DFT results

crystal & symmetry & system & method & remark & result \\
\hline
beta-Ga2O3 & No. 12 & Li-Zr pair (LiGa–ZrGa), charge 0, spin 1/2, on the Ga site with 4 O at a mean 1.84 Å and the Ga site with 6 O at a mean 2.00 Å, about C1 symmetry, nucleus: Ga with 4 O at 1.83 to 1.86 Å, 3.28 Å from the atom with the most spin & DD-PBE0 on HSE06 geometries & - & spin-up minus spin-down electron count in the atom's Voronoi cell -0.002 electrons \\
C2/m β-Ga2O3 with 4.17% Re-for-Ga substitution (1.6×10²¹ dopants per cm³) & - & r2SCAN cell dimensions of the dopant-free crystal, periodic neutral dopants on 6-coordinate sites with O ligands, local point group m, spin-orbit effects excluded & r²SCAN & not checked against measurements; dopant states pin the Fermi level, so the carrier count is an estimate & dopant scattering strength for electrons 1.21 eV from the band edge at scattering vector 0.67 Å⁻¹, as rms matrix element times cell volume 42 eV Å³ \\
TDMA-Sn on a bare Ti(0001) slab & - & coverage 0.84 per nm², reacted: split into SnC2H6N (on Ti), C2H5N (on Ti), 3 × H (on Ti), C2H6N (on Ti) and C2H4N (on Ti), 3 Sn-N and 3 C-H bonds opened & r2SCAN+rVV10 & may include a change of the slab's magnetic state; the slab's magnetism is unchecked; the slab's magnetism is probably much exaggerated & ΔΦ -1.26 eV; adsorbate spin magnetic moment from Hirshfeld partitioning (absolute value) 0.37 μB \\
polar orthorhombic (Pca21) Hf0.5Zr0.5O2 with Sc on 12.5% of the cation sites and compensating vacancies on 3.12% of the O sites & - & (111) film, equibiaxial strain 0%, one SQS realization, cell contents Hf14Zr14Sc4O62 & r2SCAN+rVV10 & - & Bader charge of Hf (average) 2.73 e \\
SiH2Cl2 adsorbed on Ru/Si-terminated CsCl-type RuSi(110) precovered with 12.3 O per nm² & - & 0.97 nm² cell & optB88-vdW//rev-vdW-DF2 & the same calculation in rev-vdW-DF2 missed its lab check on clean surfaces; the surface itself rearranges; it may split as it lands; an adsorbed state may be short-lived; the layer has a lower arrangement that the search missed; the search may have missed a lower arrangement of the layer; may include a further rebuilding of the surface; it binds differently on the clean surface & adsorption energy penalty vs. the clean surface (positive = weaker binding) 0.96 eV \\
monoclinic HfO2 & No. 14 & Mg-Ti pair (MgHf–TiHf), charge -1, spin 1/2, about C1 symmetry, nucleus: Hf with 7 O at 2.03 to 2.23 Å, 2.17 Å from the atom with the most spin & r2SCAN on HSE06 geometries & this charge is never the stable one; the isotropic part lacks core polarization & A_iso(¹⁷⁷Hf) -18.7 MHz; axial part (A∥ − A_iso)/2 of the ¹⁷⁷Hf hyperfine tensor -0.74 MHz \\
TaN & No. 189 & Mn_i diffusion & r²SCAN & - & net atomic charge of Mn from Bader analysis, lowest-energy state -0.40 e; μ(Mn) in the lowest-energy state 0 μB; relaxation volume in the lowest-energy state 16.0 Å^3; d_min(Mn-N) in the lowest-energy configuration 2.09 Å; d_min(Mn-Ta) in the lowest-energy configuration 2.19 Å \\
OH/H-terminated Si(100)-(2×1) (one of each per dimer, all OH on the same side of the dimer row) & - & Si atom (bonded to 2 H, and to O of the surface) of intact adsorbed SiH2, θ = 0.85 nm⁻² & HSE06 ΔSCF on r2SCAN+rVV10 geometries & not checked against measurements; the surface is metastable, as it has a lower form; at best metastable, as a reacted form is lower & XPS chemical shift of Si 2p3/2 vs. Si bonded to 2 H in SiH2(g) -3.88 eV \\